Calculated properties

compound & space group & system & method & remark & result \\
\hline
Hf$_3$N$_2$O$_3$ & Cm & Hf-site Al, 2a position with (x, y, z) = (0, 0, 0) & r²SCAN with HSE06 band edges & further charges may be stable & number of unpaired electrons in the 0 charge state 1; number of unpaired electrons in the -1 charge state 0.00 \\
B$_4$CaS$_7$ & Pmn2$_1$ & S vacancy, crystallographic site 4b, atomic coordinates (0.12, 0.33, 0.47) & r²SCAN with HSE06 band edges & further charges may be stable & number of unpaired electrons in the +2 charge state 0.00; number of unpaired electrons in the 0 charge state 0.00; number of unpaired electrons in the -1 charge state 1; number of unpaired electrons in the -2 charge state 0.00 \\
Ba$_3$O$_8$P$_2$ & R$\bar{3}$m & Ba-site Eu, 3a position with (x, y, z) = (0, 0, 0) & r²SCAN with HSE06 band edges & - & number of unpaired electrons in the +1 charge state 6; number of unpaired electrons in the 0 charge state 7 \\
LaInGeS4 & P21 & Fe on Ge's site & r²SCAN+rVV10 with HSE06 band edges & - & number of unpaired electrons in the +1 charge state 3; number of unpaired electrons in the 0 charge state 4; number of unpaired electrons in the -1 charge state 5; number of unpaired electrons in the -2 charge state 4 \\
AgAlCd$_2$O$_4$ & I$\bar{4}$2m & Cd-site Li & r²SCAN with HSE06 band edges & further charges may be stable & number of unpaired electrons in the 0 charge state 1; number of unpaired electrons in the -1 charge state 0.00 \\
aktashite (As$_4$Cu$_6$Hg$_3$S$_{12}$) & - & As-site Se, crystallographic site 9b, atomic coordinates (0.17, 0.12, 0.99) & r²SCAN with HSE06 band edges & further charges may be stable & number of unpaired electrons in the +1 charge state 0.00; number of unpaired electrons in the 0 charge state 1; number of unpaired electrons in the -1 charge state 0.00; number of unpaired electrons in the -3 charge state 0.00 \\
Pd$_3$Rb$_2$Se$_4$ & Fddd & antisite Pd on the Rb sublattice & r²SCAN+rVV10 with HSE06 band edges & further charges may be stable & number of unpaired electrons in the 0 charge state 1; number of unpaired electrons in the -1 charge state 0.00 \\
Na2Se3 & Pnma & F on Se's site, site 4c at 0.25 0.25 0.84 & r²SCAN with HSE06 band edges & - & number of unpaired electrons in the +1 charge state 0.00; number of unpaired electrons in the 0 charge state 1; number of unpaired electrons in the -1 charge state 0.00 \\